GGA-PBEsol run on Mn diffusion along the coincidence interface of Cu(111) with O-terminated α-Al2O3(0001), matched at 13:4 surface cells, rotated by 13.9°, Al2O3 strained by -4.2% and -4.2% (remark: the same calculation in r2SCAN missed its lab check; an idealized interface; metastable, as the host can rebuild around the defect) finished: segregation energy from the Cu lattice interior, most stable bulk site as reference (negative = stable segregation) = -2.33 eV
r²SCAN run on Ta grain-boundary diffusion in fcc Cu along the Σ5 (210)[001] symmetric tilt boundary (remark: this method missed its lab check) finished: segregation energy from the Cu lattice interior, most stable bulk site as reference (negative = stable segregation) = -0.55 eV
r²SCAN run on In diffusion along the Cu(111)/N-terminated WC-type TaN(0001) coincidence interface, surface cell ratio 4:3, misorientation 30°, ε1 = -0.6% and ε2 = -0.6% in TaN (remark: this method missed its lab check; an idealized interface) finished: segregation energy from the Cu lattice interior, most stable bulk site as reference (negative = stable segregation) = 0.01 eV